Co3NiS8 (C2/m) / r2SCAN+rVV10 / density of states within about 0.4 eV of the Fermi energy 0.558 states/eV per atom
Co3 Ni1 Pd2 Pt2 (P4̄m2), Al-for-Co substitution (site 3 of 3), 1 in 12 / PBEsol / density of states within about 0.4 eV of the Fermi energy 1.216 states/eV per atom / spin polarisation of the electronic states near the Fermi level -56.71 % / cell spin magnetic moment 28.46 μ_B / maximum local spin moment 1.941 μ_B
Al1 Cu1 Hf1 Ir1 (F4̄3m), vanadium-for-Hf substitution, 1 in 8 / PBEsol / density of states within about 0.4 eV of the Fermi energy 0.559 states/eV per atom
Ag1 Ca5 (C2/m), neutral vacancy on the Ca sublattice (10-fold site), 36-atom cell / PBEsol / density of states within about 0.4 eV of the Fermi energy 1.099 states/eV per atom
C1 Ge1 Si2 (Pmm2), neutral vacancy on the Ge sublattice (site 2 of 3), 48-atom cell / PBEsol / density of states within about 0.4 eV of the Fermi energy 0.151 states/eV per atom
Ag12 Ga3 Sn1 (P4/mmm), Si-for-Ga substitution (site 2 of 2), 1 in 6 / LDA (remark: doubtful: the k-mesh, or the interpolation on it, may be too coarse) / density of states within about 0.4 eV of the Fermi energy 0.343 states/eV per atom
Co4 Ga5 Rh1 (P4/mmm), neutral vacancy on the Rh sublattice, 40-atom cell / SOGGA / density of states within about 0.4 eV of the Fermi energy 0.560 states/eV per atom / spin polarisation of the electronic states near the Fermi level 8.59 % / cell spin magnetic moment 3.494 μ_B / maximum local spin moment 0.411 μ_B
TaTi2Sn2Se10 (P3m1), neutral Sn vacancy (site 1 of 2), 45-atom cell / rVV10 / density of states within about 0.4 eV of the Fermi energy 0.590 states/eV per atom
Co2 Ge2 Ti1 Zr3 (Pm) / r²SCAN / density of states within about 0.4 eV of the Fermi energy 0.772 states/eV per atom
Pt1 S1 Se1 (P3̄m1), neutral Se-on-S antisite, 24-atom cell / r2SCAN+D3(BJ) / density of states within about 0.4 eV of the Fermi energy 0.123 states/eV per atom
Cu3 Sn1 (P6₃/mmc), W-for-Cu substitution, 1 in 18 / HSE12s / density of states within about 0.4 eV of the Fermi energy 0.275 states/eV per atom
H2 O5 Sr3 V2 (Immm), N-for-O substitution (site 1 of 3), 10% N / r²SCAN (remark: not the ground state) / density of states within about 0.4 eV of the Fermi energy 0.157 states/eV per atom / spin polarisation of the electronic states near the Fermi level 99.01 % / cell spin magnetic moment 7 μ_B / maximum local spin moment 1.378 μ_B
Au1 Pd1 Y1 Zn5 (C2/m) / N12 / density of states within about 0.4 eV of the Fermi energy 0.378 states/eV per atom
SrLa2Sn2 (P4/mbm) / HSEsol / density of states within about 0.4 eV of the Fermi energy 0.528 states/eV per atom
Hf5IrNi2 (Fmmm), neutral B interstitial, 32-atom cell / vdW-DF2 / density of states within about 0.4 eV of the Fermi energy 0.924 states/eV per atom
K2ScRuO6 (Fm-3m) / LDA / density of states within about 0.4 eV of the Fermi energy 0.393 states/eV per atom
B2 C1 Co2 Y1 (I4/mmm) / r²SCAN / density of states within about 0.4 eV of the Fermi energy 0.796 states/eV per atom
As1 La1 Sb1 Y1 (R3m) / PBEsol / density of states within about 0.4 eV of the Fermi energy 0.191 states/eV per atom
Ag1 La5 Sn2 (I4/mmm), neutral La-on-Ag antisite, 32-atom cell / r²SCAN / density of states within about 0.4 eV of the Fermi energy 1.019 states/eV per atom
Au4 In1 (C2/m), neutral Kr at an interstitial site, 30-atom cell / r²SCAN / density of states within about 0.4 eV of the Fermi energy 0.251 states/eV per atom
Au1 Bi1 In4 Ni6 (P6̄m2), Sn-for-In substitution (site 2 of 3), 1 in 12 / PBEsol / density of states within about 0.4 eV of the Fermi energy 0.555 states/eV per atom
ordered W₁.₅Mo₁.₅Ni (P4mm), neutral vacancy on the W sublattice (next to 4 Mo, 4 Ni and 4 W), 32-atom cell / BLYP / density of states within about 0.4 eV of the Fermi energy 0.914 states/eV per atom
Co3NiSi8 (P4/mmm), Al substituting for Co (site 1 of 2), 1 in 12 / MS-B86bl / density of states within about 0.4 eV of the Fermi energy 0.216 states/eV per atom
Y2Cu4GaAl3 (P-4m2), Ge substituting for Ga, 1 in 4 / r²SCAN / density of states within about 0.4 eV of the Fermi energy 0.436 states/eV per atom